DFT results

Bismuth replacing silicon (Bi_Si) in 4H-CSi (4H polytype, Si(h) site, q = +1, no phonon-carrier scattering, directionally averaged) was studied in PBEsol (partly with r2SCAN force constants) + T-matrix and Boltzmann transport (remark: the same calculation in r2SCAN missed its lab check on dopants that give free carriers; the defect's scattering is probably a little low; rough, as it's largely extrapolated to long waves; from a small supercell, whose images affect the defect strongly), where its lattice thermal conductivity at 300 K (1e21 defects/cm³) equals 35.3 W/(m K).